Sr2SbF [P4/mmm]
functional: SevenNet-0 (machine-learned potential)
bulk elastic modulus: 35 GPa

Nb6WC2As5 [P3m1, #156]
functional: PBE
DOS near E_F (about ±0.4 eV): 0.386 states/eV per atom

Zn2TiMnO6 [P4/mmm, #123]
functional: SevenNet-l3i5 (machine-learned potential)
remark: without LO-TO splitting
top zone-centre optical mode: 722 cm⁻¹

Mg14SiBi [Amm2, #38]
functional: rSCAN
DOS near E_F (about ±0.4 eV): 0.388 states/eV per atom

gamma-Si3N4 [Fd-3m], +1.6% biaxial strain in the (001) plane, other dimensions held
functional: GFN1-xTB (tight binding)
E_strained − E_unstrained: 8.266 meV per atom
average of the two in-plane principal stresses (tension taken as positive): 8.840 GPa

BiInSe3, sheet
functional: PBEsol
theoretical band gap: 0.00 eV

HgAsNI2 [Amm2]
functional: vdW-DF-cx
theoretical band gap: 1.08 eV

VW2MoS8 [P3m1, #156]
functional: LDA
DOS near E_F (about ±0.4 eV): 0.210 states/eV per atom
largest atomic spin magnetic moment: 0.042 Bohr magnetons

CdGeI6, two-dimensional (2D) nanosheet, both in-plane lattice constants changed by +1.6%
functional: PBE+rVV10L
electron affinity χ: 5.62 eV

Pb3ZrNb2O9 [P4/mmm, #123]
functional: r2SCAN
a-axis length: 4.090 Å
lattice parameter c: 12.30 Å
ρ_calc: 8.415 g/cc
average distance from each atom to its closest neighbor: 2.203 Å
d_min(Zr–first shell): 2.045 Å
longest Zr bond length in the first coordination shell: 2.109 Å

TiMoN2 [P-6m2, #187], P = 4 GPa
functional: LDA+SOC
mean magnitude of the group velocity on the Fermi surface: 2.535 10⁵ m/s

TmTb2Co7B2 [P63/mmc]
functional: PBE
a-axis length: 5.036 Å
lattice parameter c: 14.19 Å